Formula  System  Method  Remark  Result
initially bare amorphous Al₂O₃ surface after substitution of 2 F for each of 7.2 O atoms per nm²  reaction O(surface) + 2 HF(g) → 2 F(surface) + H2O(g), 1.11 nm² cell  RPBE//r²SCAN+rVV10  not checked against measurements; a rebuilt layer, which a real surface needn't reach; one patch of a glass that a learned potential made; the slab may be too thin  ΔE_r averaged over the coverage interval starting at 5.4 nm⁻² and ending at this coverage -0.73 eV
clean GaP(110) slab  reaction H2Se(g) → SeH* + H* (dissociative adsorption; SeH goes to the Ga atom and H to the P atom) at two bonded surface atoms (bare Ga and bare P), 1.25 nm² cell  r²SCAN+rVV10  charges from the smooth valence density  Bader charge on the reacting P atom in the transition state -0.73 e; Bader charge on the reacting Ga atom in the transition state 0.87 e; Bader charge on the reacting Se atom in the transition state -0.16 e; Bader charge on the reacting H atom in the transition state 0.08 e
lone Zr atom on a substrate-free pristine 1T-HfSe₂ single layer  -  r²SCAN+rVV10  not checked against measurements; assumes that the spin changes freely  penetration barrier through the sheet from the landing site 2.07 eV
Si₀.₅Ge₀.₅(100)(2×1) surface with one hydrogen atom bonded to each end of every dimer  C atom (in C5H13AlO; bonded to 3 H and Al; one of 2 alike) of reacted AlMe2(OiPr) (inserted into a surface Ge-Si bond), coverage 0.82 per nm²  r²SCAN ΔSCF on r²SCAN+rVV10 geometries  not checked against measurements; one random arrangement of the alloy; other products may be lower  initial-state part of the C 1s shift (relative to C bonded to 3 H and Al in gaseous AlMe2(OiPr)) -0.03 eV
fourth transition state in the aqueous cleavage of the Si-N bond of Si(NH2)2(OH)-N(SiH3)2 (a cluster model of silicon nitride) by HF with HCl  3 further explicit waters, etchant at 1 mol/L, its parts already together, associative path; at this point: H transfer  ωB97M-V/SMD//B3LYP-D4  -  Si-N Wiberg bond order (bond to the leaving group) 0.62; intrinsic atomic orbital partial charge on the central silicon atom 1.78 e; net atomic charge of the leaving N from IAO population analysis -1.32 e
tantalum segregated at the Cu(111)∥C-terminated 3C-SiC(1̄1̄1̄) coincidence interface  one solute atom per 0.72 nm², matched at 13:9 surface cells, rotated by 13.9°, SiC strained by -1.4% and -1.4%  DFT-r2SCAN  this method missed its lab check; an idealized interface, with no sites tried inside the SiC; includes a transfer of charge that parted faces wouldn't have  solute-induced change in the work of separation per solute atom in the Rice-Wang model, solute on the SiC side after fracture (negative = embrittling) -0.78 eV; change in interfacial work of separation ΔW_sep per area, solute on the SiC side after fracture -0.17 J m-2
freestanding anatase (I41/amd) TiO₂ (101) slab with 6 cation layers  2×1 cell, bare, doped with 2 Sc for Ti and 1 O vacancy per 39 Å² cell, dopants in the outermost cation layer  r²SCAN+rVV10  this method missed its lab check  E_seg, energy with the dopants at the segregated site minus that with them at the film center -0.116 eV per Sc
hydroxylated α-cristobalite SiO₂(101) (single silanols, 4.9 OH/nm²)  reaction Y-O-H* + TiCl4 → Y-O-TiCl3* + HCl (next cycle's ligand exchange; following O-H* + YCp3 → O-Y(C5H5)2* + CpH and then O-Y(C5H5)2* + H2O → O-Y(C5H5)(OH)* + CpH and then O-Y(C5H5)(OH)* + H2O → O-Y(OH)2* + CpH; the grafted Y is bonded to three O and one OH of the surface), 1.63 nm² cell  r²SCAN+rVV10  a surface group had already gained or lost an atom, unlike in the equation; the starting fragment isn't quite the equation's; charges from the smooth valence density  Bader charge on the reacting O atom in the transition state -1.18 e; Bader charge on the reacting H atom in the transition state 0.60 e; Bader charge on the reacting Ti atom in the transition state 2.07 e; Bader charge on the reacting Cl atom in the transition state -0.67 e